Calculated properties

At the r2SCAN ΔSCF on r2SCAN+rVV10 geometries level, an O atom (in H2O, which has no bond to the surface; bonded to 2 H; donating an H bond to Cl) of reacted H2O2 (split into H2O (with no bond to the surface) and O (on Si)) on Cl-terminated Si(100)-(2×1) (one Cl per dimer atom) (surface coverage 0.85 nm⁻²) (remark: other products may be lower) shows a binding energy E_b of the oxygen 1s level with respect to the vacuum level of the surface without adsorbates (calibrated to one measured line) of 538.13 eV.